When a substitutional cadmium impurity at the scandium site in scandium aluminate perovskite (1 in 8) is calculated with r²SCAN, the ΔE_sub is 8.47 eV.

We ran OFR2 on a neutral aluminum antisite on the hafnium site (6-fold site) in Hf₂Al₂Si₂C₅ (R3m, rhombohedral) (44-atom cell) and found that its electronic density of states near the Fermi level (within about 0.4 eV) is 0.136 states/eV per atom.

When Mn₂NiO₈ (P-3, trigonal) is calculated with rVV10, the magnetic moment per atom is 0.18 μB per atom.

We ran mBEEF on a substitutional titanium impurity at the vanadium site in V₂MoB₆ (P6/mmm, hexagonal) (1 in 6) (remark: doubtful: it includes the strain energy of another functional's geometry) and found that its ΔE_sub is -1.06 eV.

We ran GGA-PBEsol on a (110) slab of NaLi₂AsO₄ (Pmn2₁, orthorhombic) (8.4 Å film) and found that its calculated direct gap Eg,dir is 4.088 eV.

We ran GGA-PBEsol on WMo₁₀ (C2/m, monoclinic) and found that its bulk modulus is 284 GPa.

When a (10-10) slab of CsKNa₂Te₂ (P-3m1, trigonal) (18.5 Å film) is calculated with HSE, the ⟨dNN⟩ is 3.249 angstrom, the geometric slab thickness excluding atomic radii is 17.06 angstrom and the minimum interatomic distance is 2.913 angstrom.

We ran r²SCAN on a neutral ruthenium-site vacancy in YRu₂GeP (I4mm, tetragonal) (25-atom cell) and found that its electronic density of states near the Fermi level (within about 0.4 eV) is 0.417 states/eV per atom.

We ran r2SCAN+D3(BJ) on ZrCu₅Al₇ (C2, monoclinic) and found that its electronic density of states near the Fermi level (within about 0.4 eV) is 0.244 states/eV per atom.

We ran HSE06+D3 on Si₄SOSe₆ (Cm, monoclinic) and found that its D_calc is 3.114 g/cc, its ⟨dNN⟩ is 2.107 angstrom, its cell length a is 11.94 angstrom, its b is 5.601 angstrom, its c is 11.32 angstrom and its conventional-cell β is 116.7 degrees.

When a substitutional manganese impurity at the gold site in NbAu₂ (P6/mmm, hexagonal) (1 in 18) is calculated with r²SCAN (remark: doubtful), the ΔE_sub is 0.11 eV.

When LaY3Ag2 (P4/mmm) is calculated with vdW-DF3-opt1 (remark: doubtful: it includes the strain energy of another functional's geometry), the heat of formation is -0.22 eV atom⁻¹.

When a (010) slab of germanium dioxide (Cc, monoclinic) (4.5 Å film) is calculated with r²SCAN, the ⟨dNN⟩ is 1.743 angstrom, the geometric slab thickness excluding atomic radii is 2.554 angstrom and the minimum interatomic distance is 1.714 angstrom.

When a (110) slab of Ta₈Sn (I4/mmm, tetragonal) (13.9 Å film) is calculated with HSE (remark: doubtful: it includes the strain energy of another functional's geometry), the specific surface energy is 3.10 J m⁻².

When Pt substituting for Ni (site 2 of 3) in Ni8In2Bi (P4/mmm) (1 in 32) is calculated with r²SCAN, the electronic density of states near the Fermi level (within about 0.4 eV) is 0.893 states/eV per atom.

We ran PET-OMAD-S (machine-learned potential) on Pd3B (P6322) and found that its bulk modulus is 194 GPa.

We ran MACE-MPA-0 (machine-learned potential) on WNi3Zn2 (P4/mmm) (remark: without LO-TO splitting) and found that its maximum zone-center phonon frequency (no LO-TO splitting) is 221 cm⁻¹.

When a (110) slab of Mn₂Fe₂PdNi₃ (P4/mmm, tetragonal) (3.7 Å film) is calculated with r²SCAN, the specific surface energy is 1.98 J m⁻².

When a (100) slab of Au₃SnSb₂ (I4/mmm, tetragonal) (4.0 Å film) is calculated with r2SCAN+SOC, the electronic density of states near the Fermi level (within about 0.2 eV) is 0.421 states/eV per atom.

When a substitutional lanthanum impurity at the calcium site in CaRhAl₅ (P4/mmm, tetragonal) (1 in 4) is calculated with GGA-PBEsol (remark: doubtful), the ΔE_sub is -0.66 eV.

When Ta substituting for Ti in Ti2MoGe6 (C222) (1 in 8) is calculated with GGA-PBEsol, the electronic density of states near the Fermi level (within about 0.4 eV) is 0.365 states/eV per atom.

When Li substituting for Hg (site 1 of 8) in Hg2SeTe (R3m) (12.5% Li) is calculated with GGA-PBEsol, the calculated energy separation between the highest filled and lowest empty states is 0.000 eV.

When Ag4Cu (C2/c) is calculated with r²SCAN, the volume is 16.2 A^3/atom.

We ran rigid-ion Morse (force field) on a (110) slab of zinc oxide (I4cm, tetragonal) (9.0 Å film) and found that its specific surface energy is 1.01 J m⁻².

When a (11-20) slab of HfPdNiAl (P-6m2, hexagonal) (6.2 Å film) is calculated with HSE, the electronic density of states near the Fermi level (within about 0.2 eV) is 0.577 states/eV per atom.

When a neutral selenium-site vacancy in a sheet of Ta₂Te₂Se (30-atom cell, from the pure elements) is calculated with HSE (remark: doubtful: it includes the strain energy of another functional's geometry), the formation enthalpy is 3.28 eV.

We ran rVV10 on a nanosheet of InGa₅Se₂S₄ (Cm, monoclinic) (1 layer) (remark: doubtful) and found that its E_vac − E_CBM is 4.63 eV.

We ran PBE0-1/3 on a substitutional cesium impurity at the francium site in FrTlCl₃ (R-3, rhombohedral) (1 in 6) (remark: doubtful) and found that its calculated largest energy gap near the Fermi level is 3.487 eV.

When a neutral S vacancy (site 3 of 3) in FeMn2S4 (Cm) (28-atom cell) is calculated with GGA-PBEsol, the average outward relaxation of the first-neighbor shell around the defect is 0.341 angstrom and the maximum host-atom displacement Δr_max is 0.444 angstrom.

We ran r²SCAN on a neutral aluminum antisite on the germanium site in Co₆AlGe (P4/mmm, tetragonal) (32-atom cell, from the pure elements) and found that its formation enthalpy is -0.81 eV.

When a substitutional silicon impurity at the indium site in beta-indium monoselenide (1 in 16) is calculated with HSE06+D3(BJ) (remark: doubtful: it includes the strain energy of another functional's geometry), the ΔE_sub is 2.00 eV.

We ran vdW-DF-cx on a sheet of TaMo3ReS10 (Cm) (1 layer) and found that its calculated direct gap Eg,dir is 0.827 eV.